First-principles data

Formula & Space group & Case & Method & Remark & Result \\
\hline
gaseous AsH(vinyl) & - & name: hydrido(vinyl)arsenic & ωB97M-V//ωB97X-D3(BJ) & - & proportion of As 4p character in the extra electron's orbital in the optimised anion structure 82 %; proportion of C 2p character in the extra electron's orbital in the optimised anion structure 17 %; RMS orbital radius of the additional electron in the relaxed negative ion 2.0 Å \\
silicon–molybdenum neutral-atom pair in isolation & - & lowest-energy spin-unrestricted solution found & scalar-relativistic CCSD(T) & less sure, as one determinant describes the pair poorly; unlike r2SCAN's & net number of unpaired spins at a separation of 1.3 Å 2 \\
a 6-atom Mo cluster on W(110) & - & unreacted with the surface & PBEsol & the same calculation in r2SCAN+rVV10 missed its lab check & energy of the heaped or upright form less the flat-lying form 2.00 eV \\
loss of one I from SiI$_{3}$OC(CH$_{3}$)(CHC(CH$_{3}$)(O))* to form SiI$_{2}$OC(CH$_{3}$)(CHC(CH$_{3}$)(O))* and I* on Si-terminated NiSi$_{2}$(111) & - & - & harmonic transition-state theory on optB88-vdW//rev-vdW-DF2 & the same calculation in rev-vdW-DF2 missed its lab check on barriers & lg(k$_{rev}$/s⁻¹) at 300 °C, site-normalised, unit coverages -0.8; log10 of the probability of reaction per surface impingement from the gas at 300 °C 0.0 \\
gaseous isobutane & - & C atom (bonded to 3 H and C; one of 3 alike), isolated-molecule calculation & r²SCAN+rVV10 & - & d(C–H) 1.09 Å; d(C–C) 1.53 Å \\
Ni-decorated Σ3 (111)[1$\bar{1}$0] STGB of BCC Mo & - & areal solute density 1.45 atoms/nm² & PBEsol & the same calculation in r2SCAN missed its lab check & energy change on moving the solute from its most stable bulk Mo site to the most stable segregation site (negative if bound) -1.49 eV \\
gas-phase reaction Al(C2H5)2(MeCp) → Al(C2H5)(MeCp)(CH2) + CH3 & - & - & CCSD(T)//PBE0-D3(BJ) & not checked against measurements & molar reaction enthalpy at 298 K 338.9 kJ mol⁻¹ \\
TiN(001)–amorphous HfO$_{2}$–TiN(001) junction with O added at an areal density of 5.2 nm⁻² & - & O vacancy (2.1 Å into the amorphous HfO2 from the electrode's outer plane; nearest its centre are O at 0.8 Å, Hf at 2.1 Å and Ti at 2.3 Å) in a stack & PBEsol on r²SCAN geometries & atoms' shifts narrowly missed their lab check; one small model of the interface; the stack has a lower, rebuilt form; includes a wider rearrangement of the stack; atoms move off their sites & defect-induced O 1s core-level binding-energy shift without final-state effects, for an individual atom 3.4 Å from the defect centre 0.42 eV; defect-induced initial-state Ti 2p binding-energy shift averaged over 2 atoms 3.4 Å from the defect center 0.01 eV; defect-induced O 1s core-level binding energy shift (initial-state approximation, single atom at 3.5 Å from the defect centre, lower-valued of 2 groups there) 0.03 eV; defect-induced ΔE$_{B}$(O 1s) (initial state, one atom 3.5 Å from the defect center, higher of 2 distinct values there) 0.34 eV \\
adsorbed H$_{2}$O on bare Ru(0001) & - & 0.99 intact molecules per nm² & r²SCAN+rVV10 & - & closest bonding distance of adsorbate O to surface Ru 2.26 Å; largest change in O–H bond distance upon adsorption 0.009 Å \\
gaseous [BCl2(NMe2)]2 & - & - & PBE0-D3(BJ) & - & B-Cl bond length (central atom to ligand) 1.819 Å; B-N bond length (central atom to ligand) 1.610 Å; intrinsic atomic orbital partial charge on the central boron 0.21 e; atoms-in-molecules (AIM) charge of the central B atom 2.09 e; interatomic distance between the two central atoms 2.210 Å \\
CuAu-ordered Ga$_{0.5}$Al$_{0.5}$As & P$\bar{4}$m2, tetragonal & K in an interstitial position, ordered alloy, chemical potentials referenced to the elemental phases & r²SCAN with HSE06 band edges & a lower state may be missing; not checked against measurements & formation energy with the Fermi level at midgap 2.60 eV; most stable charge state with the Fermi level at midgap 1 e \\
WCl⁻ formation by electron attachment to gas-phase WHCl with loss of a neutral hydrogen atom & - & - & r²SCAN-D4//ωB97X-D3(BJ) & not checked against measurements & thermodynamic threshold (T = 0 K) 1.67 eV \\
(111) face of bare gold & - & ordered monolayer of the thiol C11H24S (R-SH → RS* + ½ H2, R = undecyl), grafting density 5.49 molecules/nm², 2 per simulation cell & BEEF-vdW on rev-vdW-DF2 geometries & not checked against measurements; without the herringbone reconstruction & bare-surface work function Φ$_{0}$ 5.37 eV \\
bare (110) face of RuAl & - & reacted WCl6 (split into Cl4W (on Al and Ru) and 2 × Cl (on Al and Ru)), θ = 1.00 nm⁻² & r²SCAN on r²SCAN+rVV10 geometries & other products may be lower & work function (WF) of the surface with the adsorbed species 5.02 eV \\
native cobalt oxide, modelled as wurtzite CoO(0001) with 5.7 bridging OH/nm² & - & reaction [C6H5N]H* + HfCl4 → [C6H5N]HfCl3* + HCl at a full inhibitor layer of aniline (bound by aniline + OH* → C6H6N* + H2O; 3.6 per nm²), in-plane cell area 1.40 nm², pressure of the gas 10 Pa & transition-state theory on r²SCAN+rVV10 & not checked against measurements; from a constrained structure, not a true saddle; other bonds change too; the products lie above the transition state; with estimated vibrations & log10 of the net rate per site in s⁻¹ at 150 °C, for this reaction in the absence of competing ones -31.0; log10 of the net rate per site in s⁻¹ at 250 °C, for this reaction in the absence of competing ones -22.0; log10 of the net rate per site in s⁻¹ at 350 °C, for this reaction in the absence of competing ones -16.0 \\
InGaZnO4 & P2/m & vacancy of O next to interstitial H, with its cations ordered, on the O site with 3 In + 1 Zn neighbours at a mean 2.12 Å, net spin 1 μB at charge +2 and 0 μB at charge +1, in a metastable form at charge +1 & r2SCAN & one charge is never the lowest (negative U); the pair isn't bound at some charges; one vibration describes it poorly; such values missed their lab check & S$_{HR}$ in charge state +2, from the geometry of charge state +1 51; effective phonon energy at charge +2, +2/+1 configuration coordinate 19 meV; S$_{HR}$ in charge state +1, from the geometry of charge state +2 32; effective phonon energy at charge +1, +2/+1 configuration coordinate 18 meV \\
gas-phase reaction CH3C(CH2)OH → CH3C(CH2)O + H & - & - & PBE0-D3(BJ) & - & molar reaction enthalpy at 298 K 339.2 kJ mol⁻¹; entropy of reaction at 298 K and 1 bar 125 J/(mol K) \\
wurtzite GaN co-doped with Mg (16.7% of cation sites) and Si (16.7% of cation sites) & - & fully relaxed Ga$_{32}$Mg$_{8}$Si$_{8}$N$_{48}$ supercell, one special quasi-random structure & r2SCAN & not checked against measurements & thickness coupling coefficient kt² 2.1 % \\
gas-phase dissociative ionization e⁻ + GaH(OtBu) → GaH⁺ + OtBu + 2 e⁻ & - & - & r²SCAN-D4//ωB97X-D3(BJ) & not checked against measurements & thermodynamic threshold (T = 0 K) 10.86 eV \\
ZnO & - & substitutional Cd impurity at the Zn site, defect conc. 1E20/cm³, charge 0 & PBEsol (partly with r²SCAN force constants) + T-matrix and Boltzmann transport & the same calculation in r2SCAN missed its lab check & average phonon-defect scattering rate at 1.5 THz due to force-constant changes only 1.4 ns⁻¹; average phonon-defect scattering rate at 2 THz due to force-constant changes only 8.0 ns⁻¹; average phonon-defect scattering rate at 3 THz due to force-constant changes only 25 ns⁻¹; average phonon-defect scattering rate at 4 THz due to force-constant changes only 14 ns⁻¹ \\
β-Si$_{3}$N$_{4}$ & P6$_{3}$/m, hexagonal & H in an interstitial position complexed with a substitutional Ti impurity at the Si site, charge -2, spin 1/2, about Cs symmetry, nucleus: Si with 4 N at 1.63 to 1.76 Å, 3.02 Å from the atom with the most spin, mean of 2 alike & HSE06 & - & atomic spin population (Voronoi partitioning) 0.008 electrons; atomic p spin population ρ$_{p}$ (PAW sphere) 0.002 electrons; d contribution to the site's PAW-sphere spin magnetisation 0.002 electrons \\
monoclinic (P21/c) Hf0.5Zr0.5O2 with Se on 3.12% of the anion sites & - & stress-free, one quasi-random Hf16Zr16O62Se2 cell & r²SCAN+rVV10 & not checked against measurements & Hill-averaged bulk modulus 181 GPa; G$_{VRH}$ 94 GPa \\
Cl interstitial in 1:3:6 (In:Ga:Zn) amorphous In-Ga-Zn oxide & - & where at charge -1 it settles as chloride, Cl forming 2.37 Å and 2.38 Å bonds to Zn, Fermi level at the bottom of the conduction band, ½Cl$_{2}$ as the reference state & HSE06 & a learned potential made the glass; not checked against measurements; one site in one model & formation energy of the defect in the -1 charge state -1.31 eV \\
gas-phase dissociation Ta(NtBu)(NEtMe)3⁺ → Ta(NtBu)(NEtMe)2⁺ (rearranged) + NEtMe & - & - & ωB97M-V//ωB97X-D3(BJ) & not checked against measurements & dissociation energy at 0 K 2.72 eV \\